Computed values

DFT-HSE06 predicts that tetrapalladium sulfide [P-42_1c, #114] (+3.6% uniaxial deformation along [100]) (remark: without LO-TO splitting) has a top optical phonon of 369 cm-1.
DFT-PBEsol predicts that Ca3Sn2PbTe6 [C2/m, #12] (remark: without LO-TO splitting) has a top optical phonon of 165 cm-1.